Simulation summary

[GGA-PBEsol] grain boundary diffusion of Mg along the Σ5 (210)[001] symmetric tilt grain boundary in fcc Al (remark: the same calculation in r2SCAN missed its lab check): diffusion barrier of the Mg_AlV_Al pair along [001] = 0.86 eV, diffusion barrier of the Mg_AlV_Al pair along [1-20] = 1.03 eV, migration activation energy E_m of interstitial(cy) Mg parallel to [001] = 1.07 eV, migration activation energy E_m of interstitial(cy) Mg parallel to [1-20] = 1.20 eV
[r2SCAN meta-GGA] wurtzite ZnO, (In_Zn–N_O) defect complex, charge 0, C3v symmetry, local vibrational mode: the highest of 2, mainly a stretch of In-N: KE(defect N)/KE(mode) = 0.87, fraction of the mode's kinetic energy on one In atom 2.05 Å from the defect N atom = 0.05, polar angle θ of the displacement relative to c (defect N) = 2 degrees
[r2SCAN on HSE06 geometries] rutile GeO₂ (#136), Ir_Ge defect, charge 0, spin 1/2, about D2h symmetry, nucleus: Ge with 6 O at 1.86 to 1.91 Å, 3.46 Å from the atom with the most spin, mean of 4 alike: ⁷³Ge NQCC (eQV_zz/h) = 16.3 MHz, local spin population from Voronoi analysis = -0.001 electrons
[r2SCAN-D4//ωB97X-D3(BJ)] the gas-phase reaction CoCp(CO)2 + Si(OH)(OSiH3)3 → Co(OH)(CO)2 + Si(OSiH3)3(cyclo[CHCHCHCHCH]), second reactant: a molecular model of a lone silanol; surface modeled: silica (remark: not checked against measurements): enthalpy of reaction at 298 K = 264.1 kJ mol⁻¹